Calculated properties

| Crystal | Symmetry | System | Functional | Result |
|---|---|---|---|---|
| barium strontium zirconium arsenide BaSrZr₂As₄ | P3̄m1, #164 | periodic 2/2 multilayer | SevenNet-0 (machine-learned potential) | isotropic shear modulus μ (Hill approximation) 23.49 GPa; Young's modulus E in the Hill approximation 61.97 GPa; Poisson's ratio from the Hill-averaged bulk and shear moduli 0.319; vL (polycrystal) 3.990 km/s; polycrystalline shear wave velocity 2.057 km/s; Debye temperature from elastic constants 230.2 K |
| zirconium tin selenide ZrSnSe₄ | I4̄, #82 | - | GGA-PBEsol | isotropic shear modulus μ (Hill approximation) 6.40 GPa; Young's modulus E in the Hill approximation 16.61 GPa; elastic tensor component C11 18.17 GPa; elastic tensor component C12 7.13 GPa; elastic tensor component C13 14.44 GPa; elastic tensor component C33 26.84 GPa |
| titanium tin nitride Ti₃SnN | Cmcm, #63 | - | SevenNet-0 (machine-learned potential) | isotropic shear modulus μ (Hill approximation) 44.13 GPa; Young's modulus E in the Hill approximation 119.5 GPa; max. Γ phonon freq. (computed cell) 469.9 cm-1; Poisson's ratio from the Hill-averaged bulk and shear moduli 0.354; vL (polycrystal) 5.704 km/s; polycrystalline shear wave velocity 2.709 km/s |
| LaAgIn3 | I4mm | - | PET-OMAD-S (machine-learned potential) | isotropic shear modulus μ (Hill approximation) 20.34 GPa; Young's modulus E in the Hill approximation 54.96 GPa; elastic tensor component C11 77.68 GPa; elastic tensor component C12 53.81 GPa; elastic tensor component C13 48.67 GPa; elastic tensor component C33 98.38 GPa |
| SrCaMg4In2O2 | P4/mmm | 1 + 1 superlattice | MACE-MPA-0 (machine-learned potential) | isotropic shear modulus μ (Hill approximation) 26.73 GPa; Young's modulus E in the Hill approximation 68.79 GPa; elastic tensor component C11 63.71 GPa; elastic tensor component C12 52.29 GPa; elastic tensor component C13 38.31 GPa; elastic tensor component C33 102.5 GPa |
| Ti4InPb | C2/m | 2 + 2 superlattice | PET-OMat-S (machine-learned potential) | isotropic shear modulus μ (Hill approximation) 36.78 GPa; Young's modulus E in the Hill approximation 98.03 GPa; Poisson's ratio from the Hill-averaged bulk and shear moduli 0.333; vL (polycrystal) 4.431 km/s; polycrystalline shear wave velocity 2.219 km/s; Debye temperature from elastic constants 277.6 K |
| yttrium ruthenium zinc boride Y₂RuZnB | P4/mmm, #123 | - | MACE-MPA-0 (machine-learned potential) | isotropic shear modulus μ (Hill approximation) 30.10 GPa; Young's modulus E in the Hill approximation 79.96 GPa; elastic tensor component C11 137.8 GPa; elastic tensor component C12 35.19 GPa; elastic tensor component C13 32.09 GPa; elastic tensor component C33 242.9 GPa |
| Pb₂SeS | R3̄m, #166 | periodic 2/2 multilayer | GGA-PBEsol | isotropic shear modulus μ (Hill approximation) 31.61 GPa; Young's modulus E in the Hill approximation 80.01 GPa; Poisson's ratio from the Hill-averaged bulk and shear moduli 0.266; vL (polycrystal) 3.498 km/s; polycrystalline shear wave velocity 1.976 km/s; Debye temperature from elastic constants 218.3 K |
| GaAlPt₂Co₂Mn₂ | P4̄m2, #115 | periodic 1/1 multilayer | PET-OMat-S (machine-learned potential) | isotropic shear modulus μ (Hill approximation) 64.81 GPa; Young's modulus E in the Hill approximation 172.6 GPa; Poisson's ratio from the Hill-averaged bulk and shear moduli 0.332; vL (polycrystal) 4.829 km/s; polycrystalline shear wave velocity 2.422 km/s; Debye temperature from elastic constants 340.3 K |
| intermetallic MnPtNi₆ | P4/mmm, #123 | periodic 1/1 multilayer | GGA-PBEsol | isotropic shear modulus μ (Hill approximation) 99.11 GPa; Young's modulus E in the Hill approximation 257.4 GPa; Poisson's ratio from the Hill-averaged bulk and shear moduli 0.299; vL (polycrystal) 5.572 km/s; polycrystalline shear wave velocity 2.984 km/s; Debye temperature from elastic constants 443.1 K |
| Y₆AsPTe₄ | P2/m, #10 | periodic 1/1 multilayer | MACE-MPA-0 (machine-learned potential) | isotropic shear modulus μ (Hill approximation) 34.90 GPa; Young's modulus E in the Hill approximation 88.73 GPa; Poisson's ratio from the Hill-averaged bulk and shear moduli 0.271; vL (polycrystal) 4.370 km/s; polycrystalline shear wave velocity 2.449 km/s; Debye temperature from elastic constants 269.4 K |
| CdMgRbCsSb₂ | Pm, #6 | periodic 2/2 multilayer | PET-OMAD-S (machine-learned potential) | isotropic shear modulus μ (Hill approximation) 11.68 GPa; Young's modulus E in the Hill approximation 29.12 GPa; Poisson's ratio from the Hill-averaged bulk and shear moduli 0.246; vL (polycrystal) 2.676 km/s; polycrystalline shear wave velocity 1.553 km/s; Debye temperature from elastic constants 158.1 K |